| crystal | space group | system | method | remark | number density of defects degrading the 300 K lattice thermal conductivity by 10% [cm^-3] | number density of defects degrading the 300 K lattice thermal conductivity by 50% [cm^-3] |
|---|---|---|---|---|---|---|
| wurtzite InN | - | substitutional C impurity at the N site (CN), charge state 0, 1 unpaired electron, isotropic average | r2SCAN + T-matrix and Boltzmann transport | this method missed its lab check; leaves out scattering by the defect's spin or reorientation; rough, as its electronic state depends on the k-points; sensitive to a small gap between the defect's levels | 7.3e+18 | 9e+19 |
| cubic diamond (C) | - | substitutional W atom (WC), charge state -1, 1 unpaired electron, free-carrier scattering neglected | PBEsol (partly with r2SCAN force constants) + T-matrix and Boltzmann transport | the same calculation in r2SCAN missed its lab check on dopants that give free carriers; leaves out scattering by the defect's spin or reorientation; rough, as its electronic state depends on the k-points; rough, as its distortion may be an artifact of one k-point; the force constants are rough; sensitive to a small gap between the defect's levels | 8.1e+17 | 1.2e+19 |
| bixbyite In₂O₃ | - | substitutional B impurity at the O site (BO), net charge +5, off-centre B in the optimised geometry, akin to an interstitial with an adjacent vacancy, scattering by mobile carriers omitted | r2SCAN + T-matrix and Boltzmann transport | this method missed its lab check on dopants that give free carriers; the defect's scattering is probably a little low | 1.4e+19 | 2.4e+20 |
| zinc-blende GeSi | F-43m | interstitial Au, ordered model, charge +1, no free-carrier scattering | PBEsol (partly with r2SCAN force constants) + T-matrix and Boltzmann transport | the same calculation in r2SCAN missed its lab check on dopants that give free carriers; may not be converged in the phonon mesh; the real, disordered material conducts heat much less well; rough, as an atom is too loosely held to be harmonic | 5.8e+17 | 1.5e+19 |
| diamond-cubic Ge | Fd-3m | Mn on Ge's site, neutral, 3 unpaired electrons | r2SCAN + T-matrix and Boltzmann transport | this method missed its lab check; leaves out scattering by the defect's spin or reorientation | 4.6e+18 | 9.3e+19 |
| zinc-blende BP | - | Ti interstitial (Tiᵢ), +1 charge state with 3 unpaired e⁻, excluding scattering by free carriers | PBEsol (partly with r2SCAN force constants) + T-matrix and Boltzmann transport | the same calculation in r2SCAN missed its lab check on dopants that give free carriers; leaves out scattering by the defect's spin or reorientation | 3.9e+18 | 5.2e+19 |
| wurtzite AlN | - | substitutional Ru impurity at the Al site (RuAl), charge state -2, 3 unpaired electrons, free-carrier scattering neglected, directionally averaged | r2SCAN + T-matrix and Boltzmann transport | this method missed its lab check on dopants that give free carriers; the defect's scattering is probably a little low; leaves out scattering by the defect's spin or reorientation | 2.2e+18 | 3.4e+19 |
| wurtzite ZnO | P6₃mc, #186 | substitutional Au impurity at the Zn site (AuZn), charge state +1, off-center Au, phonon-carrier scattering neglected, directionally averaged | PBEsol (partly with r2SCAN force constants) + T-matrix and Boltzmann transport | the same calculation in r2SCAN missed its lab check on dopants that give free carriers; the defect's scattering is probably a little low; sensitive to a small gap between the defect's levels | 7.1e+18 | 1.3e+20 |
| ZnInGaO4 | R3m | Ce on Zn's site, ordered model, charge +2, no free-carrier scattering, averaged over directions | HSE06 (partly with r2SCAN force constants) + T-matrix and Boltzmann transport | the same calculation in r2SCAN missed its lab check on dopants that give free carriers; the defect's scattering is probably a little low; the real, disordered material conducts heat much less well | 9.2e+18 | 2.1e+20 |
| 4H-SiC | P63mc | La on Si's site, 4H polytype, quasi-cubic (k) Si site, neutral, 1 unpaired electron, averaged over directions | PBEsol (partly with r2SCAN force constants) + T-matrix and Boltzmann transport | the same calculation in r2SCAN missed its lab check; leaves out scattering by the defect's spin or reorientation; from a small supercell, whose images affect the defect strongly; the force constants are rough; sensitive to a small gap between the defect's levels | 1.2e+18 | 2.5e+19 |